DFT results

## amorphous Si2N2O, reaction Si-N + CH3OH → Si-OCH3 + H-N of one molecule with one Si-N bond, at one 1.74 Å bond picked for a low product, with the attacked Si bonded to 1 O and 3 N, and the leaving N to 3 Si at angles of 115° and 121° to the bond, before the molecule comes
r²SCAN+rVV10 results
remark: a learned potential made the glass
Bader charge of the attacked Si: 3.10 e
Bader charge of the leaving N: -2.29 e

## Si36F8O68 model of FSG (SiOF) containing 7 atom % F, reaction Si-O + HBr → Si-Br + H-O of one molecule with one Si-O bond, at one 1.59 Å bond picked as typical, with the attacked Si bonded to 1 F and 3 O, and the leaving O to 2 Si at an angle of 153° to the bond, in the product
r²SCAN+rVV10 results
remark: the glass is a bond-switching model; the attacked bond doesn't fully break
Bader charge of the attacked Si: 3.16 e
Bader charge of the leaving O: -1.52 e
Bader charge of the molecule's Br: -0.67 e
Bader charge of the transferred H: 0.69 e

## hydrogenated amorphous silicon carbide (a-SiC:H, 42 at.% H, Si40C44H60 cell), reaction Si-Si + CH3OH → Si-OCH3 + H-Si of one molecule with one Si-Si bond, at one 2.4 Å bond picked for a low transition state and for a low product, with the attacked Si bonded to 3 C and 1 Si, and the leaving Si to 3 C and 1 Si at angles of 96°, 101° and 118° to the bond, with the molecule beside it, before it reacts
r²SCAN+rVV10 results
remark: the glass is a bond-switching model
Bader charge of the attacked Si: 2.06 e
Bader charge of the leaving Si: 2.02 e
Bader charge of the molecule's O: -1.16 e
Bader charge of the transferred H: 0.60 e

## amorphous SiBCN with 8 at.% H (Si28B24N54C8H10 model), reaction Si-C + CH3OH → Si-OCH3 + H-C of one molecule with one Si-C bond, at one 1.77 Å bond picked for a low product, with the attacked Si bonded to 2 N and 1 C, and the leaving C to 1 B and 2 Si at angles of 110° and 117° to the bond, in the product
r²SCAN+rVV10 results
remark: the glass is a bond-switching model; other bonds change too; the molecule splits at another bond first; the attacked bond doesn't fully break
Bader charge of the attacked Si: 3.04 e
Bader charge of the leaving C: -2.09 e
Bader charge of the molecule's O: -1.38 e
Bader charge of the transferred H: 0.06 e

## amorphous SiO2 of low density, reaction Si-O + H2 → Si-H + H-O of one molecule with one Si-O bond, at one 1.63 Å bond picked for a low transition state, with the attacked Si bonded to 4 O, and the leaving O to 2 Si at an angle of 125° to the bond, before the molecule comes
r²SCAN+rVV10 results
remark: the glass is a bond-switching model
Bader charge of the attacked Si: 3.26 e
Bader charge of the leaving O: -1.63 e

## amorphous Si28B6P4O75 (BPSG, 3 B : 2 P : 14 Si), reaction Si-O + CH3OH → Si-OCH3 + H-O of one molecule with one Si-O bond, at one 1.63 Å bond picked for a low transition state, with the attacked Si bonded to 4 O, and the leaving O to 1 P and 1 Si at an angle of 151° to the bond, before the molecule comes
r²SCAN+rVV10 results
remark: the glass is a bond-switching model
Bader charge of the attacked Si: 3.27 e
Bader charge of the leaving O: -1.60 e

## amorphous SiOₓ with x = 1.5 (modelled as Si44O66), reaction Si-O + HCl → Si-Cl + H-O of one molecule with one Si-O bond, at one 1.63 Å bond picked for a low product, with the attacked Si bonded to 4 O, and the leaving O to 2 Si at an angle of 153° to the bond, at the transition state
r²SCAN+rVV10 results
remark: the glass is a bond-switching model
Bader charge of the attacked Si: 3.20 e
Bader charge of the leaving O: -1.53 e
Bader charge of the molecule's Cl: -0.68 e
Bader charge of the transferred H: 0.63 e

## silicon-rich hydrogenated amorphous silicon nitride (SiN:H) with 13% H (modelled as Si52N56H16), reaction Si-H + HBr → Si-Br + H2 of one molecule with one Si-H bond, at one 1.48 Å bond picked as typical, with the attacked Si bonded to 1 H and 3 N, and the leaving H to 1 Si, in the product
r²SCAN+rVV10 results
remark: the glass is a bond-switching model; the molecule splits at another bond first
Bader charge of the attacked Si: 3.00 e
Bader charge of the molecule's Br: -0.70 e

## amorphous La2Si2O7 network, reaction Si-O + NH3 → Si-NH2 + H-O of one molecule with one Si-O bond, at a typical 1.71 Å Si–O bond (attacked Si with CN = 4 to O, leaving O bound to 2 Si + 1 La, angles 88° and 127° to the bond), initial state with the molecule next to it
r²SCAN+rVV10 results
remark: a learned potential made the glass; other bonds change too
Bader charge of the attacked Si: 3.19 e
Bader charge of the leaving O: -1.65 e
Bader charge of the molecule's N: -1.34 e
Bader charge of the transferred H: 0.46 e

## amorphous SiOCN with 11 at.% H (Si40O40N18C10H14 model), reaction Si-C + HBr → Si-Br + H-C of one molecule with one Si-C bond, at one 1.88 Å bond picked as typical, with the attacked Si bonded to 2 O, 1 N and 1 C, and the leaving C to 2 H and 2 Si at angles of 106°, 106° and 129° to the bond, before the molecule comes
r²SCAN+rVV10 results
remark: the glass is a bond-switching model
Bader charge of the attacked Si: 3.11 e
Bader charge of the leaving C: -1.49 e